Computed values

- orthorhombic MoReS<sub>3</sub>Te [#31], 2D form, number of layers: 2: rVV10 (remark: doubtful) electron work function 4.57 eV
- cubic perovskite BZO, substitutional silicon on the oxygen site, 4.17% Si substitution: DFT (PBEsol) total magnetization of the cell 2 Bohr magnetons, largest local spin magnetic moment μ<sub>spin</sub> 0.682 Bohr magnetons
- cadmoselite (cadmium selenide): r2SCAN meta-GGA lattice parameter a 4.347 angstrom, unit-cell edge length c 7.089 angstrom; vs measured: a = 4.3, c = 7.01 Å (wurtzite, 300 K)
- monoclinic zirconium trisulfide [#11], 2D form, 1L nanosheet: r2SCAN+D3(BJ) average distance from each atom to its closest neighbor 2.333 angstrom, thickness t measured between outermost atomic centres 5.909 angstrom, lattice parameter a 3.632 angstrom, unit-cell parameter b 5.145 angstrom
- Sc3Ga3Al2N8 [P-4]: revTPSS computed maximum bandgap in the neighbourhood of the Fermi energy 2.808 eV, computed energy gap between occupied and unoccupied states 2.808 eV
- tetragonal TiAgCuAl [#99], (110) surface plane, 6.0 Å thin film: DFT (PBEsol) electron work function 4.33 eV
- trigonal MgCd<sub>3</sub>Zn<sub>2</sub>S<sub>6</sub> [#157], (10-10) surface plane, 12.0 Å thin film: vdW-DF-cx ionization energy 6.20 eV
- TiSn3S5Se3 [P1], neutral Se vacancy (site 1 of 3), 24-atom cell, from the pure elements: r2SCAN+D3(BJ) formation energy E<sub>f</sub> 1.42 eV
- monoclinic NaVO<sub>2</sub>F<sub>2</sub> [#4], substitutional lithium on the sodium site, 1-in-4 replacement: r2SCAN meta-GGA lattice parameter a 6.292 angstrom, unit-cell parameter b 3.491 angstrom, unit-cell edge length c 7.057 angstrom, average bond length at the dopant site (6 nearest neighbors) 2.122 angstrom, ΔV<sub>atom</sub>/V<sub>atom</sub> -3.809 %
- trigonal SnGeTe<sub>3</sub> [#162], 2D form, number of layers: 2: rVV10 cleaving energy 0.45 J/m²
- hexagonal Zr<sub>2</sub>BiAs [#194], substitutional cadmium on the bismuth site, 1-in-8 replacement: DFT (PBEsol) substitution energy 1.70 eV
- orthorhombic Pd<sub>3</sub>Cu<sub>3</sub>Sn<sub>2</sub> [#25], neutral vacant palladium site (site 2 of 2), supercell of 32 atoms: r2SCAN meta-GGA N(E) within ~0.4 eV of E<sub>F</sub> 0.348 states/eV per atom
- monoclinic Y<sub>6</sub>PSe<sub>3</sub>S<sub>2</sub> [#12], (010) surface plane, 17.7 Å thin film: HSE06 hybrid DFT N(E) within ~0.2 eV of E<sub>F</sub> 0.350 states/eV per atom
- RhCu4Al5, (110) film, about 9 Å thick ({310} on the underlying cubic axes), with Co for the outermost Cu: AM05 computed bandgap energy 0.00 eV
- Fe3Co5 [P3m1]: r2SCAN meta-GGA lattice parameter a 2.486 angstrom, unit-cell edge length c 16.77 angstrom
- rhombohedral Sb<sub>3</sub>Te<sub>2</sub> [#166], neutral antimony-on-tellurium antisite, supercell of 65 atoms: r2SCAN meta-GGA average outward relaxation of the first-neighbor shell around the defect -0.044 angstrom, largest atomic shift in the host crystal 0.080 angstrom
- Ba2CuO3 [Immm], Zr substituting for Ba, 1 in 10: r2SCAN meta-GGA substitution energy -1.92 eV
- Sb4S2SeTe3 [Cm], sheet, 2 layers: GAM (remark: doubtful) ionization energy 5.81 eV
- Nb2V3Mo2 [R-3m]: DFT (PBEsol) atomic volume 14.9 Å3/atom
- triclinic KTiPSe<sub>5</sub> [#2], neutral potassium self-interstitial, supercell of 32 atoms: r2SCAN meta-GGA (remark: doubtful: two programs disagree under PBEsol) total magnetization of the cell 1 Bohr magnetons, largest local spin magnetic moment μ<sub>spin</sub> 0.460 Bohr magnetons
- rhombohedral Bi<sub>2</sub>Sb<sub>2</sub>Te<sub>3</sub> [#166], (11-20) surface plane, 10.9 Å thin film: DFT (PBEsol) electron work function 4.37 eV
- monoclinic YScAlInN<sub>4</sub> [#8]: DFT-LDA harmonic average of the effective mass of holes over crystal directions 0.464 mₑ, energy relative to the composition-weighted average of YSc<sub>2</sub>InN<sub>4</sub> and YAl<sub>2</sub>InN<sub>4</sub> in their C2/m forms 33.58 meV atom⁻¹
- stannite Cu<sub>2</sub>CdSiTe<sub>4</sub> [#121]: rVV10 computed bandgap energy 0.36 eV
- tetragonal Ti<sub>4</sub>RuCoCu<sub>2</sub> [#99]: DFT (PBEsol) atomic volume 13.7 Å3/atom